DFT results

With r2SCAN-L, we obtain for Zn4Pt2GaSi [P-6m2] an electronic DOS in a window of about ±0.2 eV centered on the Fermi energy of 0.166 states/eV per atom.

With optB88-vdW, we obtain for rhombohedral Ga₃Al₂N₄P [R3m, #160] ((101̄0) in-plane biaxial strain of +0.5%) an electronic DOS in a window of about ±0.2 eV centered on the Fermi energy of 0.065 states/eV per atom.

Calculations on B2 RuAl (strained +3% in shear between [001] and [110]) with DFT-HSE06 yield an electronic DOS in a window of about ±0.2 eV centered on the Fermi energy of 0.622 states/eV per atom, a mean Fermi velocity ⟨vF⟩ of 6.742 10⁵ m/s, an E_strain of 4.966 meV/atom and a stress in shear of 4.019 GPa.

With PBEsol+SOC, we obtain for tetragonal TiAu₂ [I4/mmm, #139] an electronic DOS in a window of about ±0.2 eV centered on the Fermi energy of 0.637 states/eV per atom, a maximum local spin moment of 0.257 μ_B and a largest absolute orbital contribution to an atom's magnetic moment of 0.049 μ_B.

With mBEEF, we obtain for trigonal Sc₃HfAl₂C₂ [P3m1, #156] an electronic DOS in a window of about ±0.2 eV centered on the Fermi energy of 0.439 states/eV per atom.

Calculations on orthorhombic Nb₂VAu [Ama2, #40] with DFT-PBEsol yield an electronic DOS in a window of about ±0.2 eV centered on the Fermi energy of 1.231 states/eV per atom, a spin polarization P close to the Fermi level of 19.41 % and a maximum local spin moment of 0.723 μ_B.

With DFT-HSE06, we obtain for rhombohedral LaZnGa₂ [R3̄m, #166] an electronic DOS in a window of about ±0.2 eV centered on the Fermi energy of 0.307 states/eV per atom and a mean Fermi velocity ⟨vF⟩ of 6.802 10⁵ m/s.

Calculations on TaNb3Ti2C3 [P3m1] with r2SCAN+rVV10+SOC yield an electronic DOS in a window of about ±0.2 eV centered on the Fermi energy of 0.719 states/eV per atom.